Simulation summary

When an In atom (with a share of the trapped electrons; neighbours O at 2.15, 2.17, 2.19 and 2.58 Å; nearest metal Ga at 2.65 Å; 1.97 Å from the defect) at an O vacancy holding one H (charge -1; as H on metal; the missing O was bonded to 2 In and 1 Ga; nearest metals Ga at 1.9 Å, In at 2.0 Å, In at 2.2 Å, Zn at 3.3 Å and Zn at 3.4 Å) in amorphous InGaZnO4 of low density (4.75 g/cm³) is calculated with DFT-r2SCAN (remark: such values missed their lab check, which had only other elements; a learned potential made the glass; the structure isn't a minimum in HSE06; metals trap two of the electrons, and in HSE06 such forms are almost never as stable as charge +1; the sign means little, as η is near 1), the ¹¹⁵In quadrupolar coupling constant C_Q is -239 MHz and the quadrupolar asymmetry is 0.97.